* Cr5Ge3C (P63/mcm): HSE06 mean density of states in a window of roughly ±0.4 eV centred on EF 0.256 states/eV per atom, degree of spin polarisation around EF -21.64 %, maximum spin magnetic moment on a single atom 2.743 Bohr magnetons
* FrCoF3 (P63/mmc, #194), Co-site Fe, 1 in every 6 substituted: r2SCAN+rVV10 (remark: doubtful: the run may have ended in a false, metastable or unconverged electronic or spin state) maximum spin magnetic moment on a single atom 3.763 Bohr magnetons
* NiAu4(110) slab (I4/m, #87), film thickness 4.5 Å: AM05 (remark: doubtful: the average over energy may be far from the value at the Fermi level itself, and can even change the other way) mean density of states in a window of roughly ±0.2 eV centred on EF 0.884 states/eV per atom
* WSi7C8 (Pm, #6), C-site B (site 2 of 8), 1 in every 16 substituted: r2SCAN mean density of states in a window of roughly ±0.4 eV centred on EF 0.165 states/eV per atom
* Mg2Cd3SSe4(11-20) slab (R3m, #160), film thickness 8.4 Å: HSE06 calculated smallest valence-to-conduction band gap at the same k-point 2.756 eV
* MgVO3(010) slab (Cmcm, #63), film thickness 15.2 Å: LDA maximum spin magnetic moment on a single atom 1.130 Bohr magnetons
* Sc5SnTe5 (C2/m, #12): PBEsol (remark: without LO-TO splitting) maximum zone-center phonon frequency (no LO-TO splitting) 227 cm^-1
* La2ScFeO6 (P-1, #2): HISS (remark: not the ground state) calculated highest occupied to lowest unoccupied eigenvalue gap 4.363 eV, maximum spin magnetic moment on a single atom 4.227 Bohr magnetons
* ScSe2, Sc-site Zr in a sheet, 1 in every 12 substituted: SOGGA (remark: doubtful) calculated largest Eg near the Fermi energy 0.520 eV
* UB2 (uranium diboride) (P6/mmm, #191), (10-11) facet, film thickness 11.0 Å: r2SCAN avg. NN distance rNN 2.030 angstrom, distance between the top and bottom atomic planes of the slab 9.230 angstrom, smallest interatomic separation 1.724 angstrom
* ZrPt3S2Se6 (P3m1, #156), neutral Li at an interstitial site, cell size N_atoms = 36: GFN1-xTB (tight binding) mean density of states in a window of roughly ±0.4 eV centred on EF 0.569 states/eV per atom
* FePdNi4 (C2/m): CHGNet 0.3.0 (machine-learned potential) volume 11.7 Å^3/atom